Computed values

## ordered Hg$_{0.25}$Zn$_{0.75}$Se$_{0.25}$Te$_{0.75}$ (Amm2)
PBEsol results
lowest zone-center optical phonon frequency (negative if imaginary): 18.91 cm⁻¹
κ$_{l}$,avg (300 K): 2.308 W/(m K)
isotropic average of the lattice thermal conductivity tensor at 300 K in the absence of isotopic disorder: 2.343 W/(m K)

## ordered Mg$_{0.5}$Zn$_{0.5}$O (Pmmn)
PBEsol results
lowest zone-center optical phonon frequency (negative if imaginary): 132.2 cm⁻¹
κ$_{l}$,avg (300 K): 11.83 W/(m K)
isotropic average of the lattice thermal conductivity tensor at 300 K in the absence of isotopic disorder: 12.01 W/(m K)